DFT results

We ran rev-vdW-DF2//r2SCAN+rVV10 on the reaction NH3(g) → N(surface) + 3/2 H2(g) on nickel (100) surface, bare before adsorption, with 16.7 × 10¹⁴ N atoms/cm² adsorbed (A = 0.96 nm² per surface cell) (remark: r2SCAN+rVV10 missed its lab check; a rebuilt layer, which a real surface needn't reach; its electronic state is in doubt) and found that its mean reaction energy between zero coverage and this coverage is 0.48 eV.
When the reaction OH(surface) + 1/2 F2(g) → F(surface) + 1/2 O2(g) + 1/2 H2(g) on OH-covered m-HfO₂(001) with 7.6 nm⁻² bridge-bonded OH, after one-for-one F-for-OH exchange of 0.9 OH nm⁻² (A = 1.05 nm² per surface cell) is calculated with rev-vdW-DF2//r2SCAN+rVV10 (remark: not checked against measurements), the mean reaction energy between zero coverage and this coverage is -0.72 eV.